amorphous InGaZnO4 (cooled at 3 K/ps), Zn atom (bonded to 4 O; 3.66 Å from the defect) at interstitial H (charge +1; as a hydroxyl; nearest metals Ga at 2.3 Å, Zn at 2.4 Å, Zn at 2.5 Å, Ga at 2.6 Å and Zn at 3.2 Å); r2SCAN (remark: not checked against measurements; a learned potential made the glass; without the cell's charged background, about 0.2 eV higher per unit of positive charge; with the core hole its sign may differ); initial-state chemical shift of the Zn 1s binding energy from its mean in the defect-free film: -0.53 eV; Zn 1s binding energy shift in the initial-state approximation, relative to the same atom without the defect: -0.02 eV
amorphous In-Ga-Zn-O (In:Ga:Zn = 1:1:4), Zn atom (bonded to 4 O; 3.30 Å from the defect) at interstitial H (charge +1; as a hydroxyl; nearest metals In at 2.5 Å, Zn at 2.5 Å, Zn at 2.5 Å, Zn at 2.7 Å and In at 2.8 Å); r2SCAN (remark: not checked against measurements; a learned potential made the glass; includes a lasting rearrangement of the glass; without the cell's charged background, about 0.2 eV higher per unit of positive charge; with the core hole its sign may differ); initial-state chemical shift of the Zn 1s binding energy from its mean in the defect-free film: 0.27 eV; Zn 1s binding energy shift in the initial-state approximation, relative to the same atom without the defect: 0.25 eV
amorphous In-Ga-Zn oxide (In:Ga:Zn = 1:3:6), Zn atom (bonded to 4 O; 3.89 Å from the defect) at interstitial H (charge +1; as a hydroxyl; nearest metals Ga at 2.4 Å, Zn at 2.6 Å, Zn at 2.7 Å, Zn at 2.8 Å and Ga at 3.2 Å); r2SCAN (remark: not checked against measurements; a learned potential made the glass; without the cell's charged background, about 0.2 eV higher per unit of positive charge; with the core hole its sign may differ); initial-state chemical shift of the Zn 1s binding energy from its mean in the defect-free film: 0.03 eV; Zn 1s binding energy shift in the initial-state approximation, relative to the same atom without the defect: 0.10 eV
amorphous In-Zn mixed oxide with a molar In-to-Zn ratio of 5:1, Zn atom (bonded to 4 O; 2.37 Å from the defect) at interstitial H (charge -1; as a hydroxyl; nearest metals Zn at 2.4 Å, Zn at 2.5 Å, In at 2.7 Å, In at 2.7 Å and In at 3.5 Å); r2SCAN (remark: not checked against measurements; a learned potential made the glass; it may ionize in a larger cell; metals trap two of the electrons, and in HSE06 such forms are almost never as stable as charge +1; includes a lasting rearrangement of the glass; without the cell's charged background, about 0.2 eV higher per unit of positive charge; with the core hole its sign may differ); initial-state chemical shift of the Zn 1s binding energy from its mean in the defect-free film: -0.06 eV; Zn 1s binding energy shift in the initial-state approximation, relative to the same atom without the defect: 0.03 eV